{"formula": "ordered Sc0.5Al0.5N", "sg": "P4/mmm, tetragonal", "case": "+0.8% biaxial strain in the (110) plane", "xc": "GGA-PBEsol", "mean electron mass [electron masses]": 0.20}
{"formula": "ordered In0.5Sc0.5N", "sg": "P3m1, trigonal", "case": "P3m1 order with 25% unlike pairs", "xc": "r2SCAN meta-GGA", "volume [Å³ per atom]": 15}
{"formula": "HfSi2O6", "sg": "C2", "xc": "r2SCAN meta-GGA", "hole mass (harmonic mean over directions) [m_e]": 3.514}
{"formula": "orthorhombic tridymite (SiO2)", "sg": "C2221", "case": "-4.5% uniaxial strain along [010]", "xc": "GGA-PBE", "mean electron mass [electron masses]": 0.55, "lab value": "SiO2 (amorphous): electron mass 0.5 m_e (film, tunnelling effective mass, thermally grown thin oxide, Fowler-Nordheim tunnelling)"}